[MACE-MPA-0 (machine-learned potential)] Sc3AlSe3S3 (R3): bulk modulus B = 72 GPa
[PET-MAD-S 1.6+D3(BJ) (machine-learned potential)] LiIn2AsS2 (I-4m2): bulk modulus B = 47 GPa
[DFT-PBEsol] Ge7SiC4 (P3m1): bulk modulus B = 110 GPa
[DFT-r2SCAN] Sc5In3 (Cmmm) (remark: doubtful: it relaxed to a cell whose proportions differ from the given one's by over 8%): bulk modulus B = 60 GPa
[DFT-PBEsol] LiCaLuF6 (P3): bulk modulus B = 89 GPa
[PET-OMat-S (machine-learned potential)] Mn4Co2GaSi (P-4m2): bulk modulus B = 185 GPa
[DFT-r2SCAN] Cd5MgSe4Te2 (P3m1): bulk modulus B = 47 GPa
[PET-OMAD-S+D3(BJ) (machine-learned potential)] Be3ZnTe3S (Ima2): bulk modulus B = 67 GPa
[MACE-MPA-0 (machine-learned potential)] Ta3Nb2Ni (Cmmm): bulk modulus B = 198 GPa
[DFT-HSE06] Zr3C2 (P4/mbm): bulk modulus B = 178 GPa
[MEAM (force field)] MnFe2 (Cmcm): bulk modulus B = 150 GPa
[DFT-r2SCAN] Pd3Bi (I4/mmm): bulk modulus B = 139 GPa
[EAM (force field)] Zr5Ta (P-62m): bulk modulus B = 103 GPa
[DFT-r2SCAN] Y6GeTe3Se2 (C2/m): bulk modulus B = 69 GPa
[MACE-MPA-0 (machine-learned potential)] Ca2CdPBi (Cmc2_1): bulk modulus B = 41 GPa
[DFT (LDA)] MnRu2In3 (P4/mmm): bulk modulus B = 161 GPa
[DFT-PBEsol] PtCu6 (R-3), on the lattice of NiCu6: bulk modulus B = 257 GPa
[DFT-r2SCAN] Sr4Sb2S (I4/mmm): bulk modulus B = 36 GPa
[PET-OMat-S (machine-learned potential)] Mo2Ir3Ni3 (P-6m2): bulk modulus B = 276 GPa
[DFT-PBEsol] Mg8SeTe7 (Pmm2): bulk modulus B = 37 GPa
[PET-OMat-S (machine-learned potential)] SrNi2Ga5 (Immm): bulk modulus B = 75 GPa
[MACE-MPA-0 (machine-learned potential)] Ti3Sn (Pm-3m): bulk modulus B = 114 GPa
[DFT-r2SCAN] LuAuPd4 (F-43m): bulk modulus B = 155 GPa
[DFT-HSE06] CaLaAlSn (Amm2): bulk modulus B = 49 GPa
[DFT-HSE06] Zr2ZnAl (Pmmm): bulk modulus B = 106 GPa
[SevenNet-0 (machine-learned potential)] Ti6Ga2O (Fm-3m): bulk modulus B = 140 GPa
[DFT-r2SCAN] Mn2Cr3GaS8 (R-3m) (remark: not the ground state): bulk modulus B = 90 GPa
[PET-OMAD-S (machine-learned potential)] BeSnPAs (Cc): bulk modulus B = 68 GPa
[DFT-PBEsol] Sc3O (P6_3/mcm): bulk modulus B = 86 GPa
[DFT-r2SCAN] RbCuF6 (R-3): bulk modulus B = 19 GPa
[DFT-PBEsol] Pt4NiCd (P4/mmm): bulk modulus B = 232 GPa
[PET-OMat-S (machine-learned potential)] Co2CuSi2 (R3m): bulk modulus B = 174 GPa